## amorphous Si3N4 with 4.3 NH2 and 4.3 NH per nm², reaction Mo(CO)6 → MoC6O6(NH2)* (in which the surface's Si-N bond parts, with what it took from the surface in brackets) at a full inhibitor layer of butanoic acid (bound by nPrCOOH + NH2* → C4H7O2* + NH3; 4.3 per nm²), 1.16 nm² cell
HSE06-D3(BJ)//r²SCAN+rVV10 results
remark: not checked against measurements; an unconfirmed saddle; its edge-sharing tetrahedra may be unusually reactive; one patch of a glass that a learned potential made; the slab has a lower form
transition-state energy referenced to the reactants at infinite separation: 1.90 eV
transition-state energy relative to the adsorbed state: 2.42 eV
inhibitor-induced shift in transition-state energy (inhibited minus uninhibited surface, each at its best site): 1.02 eV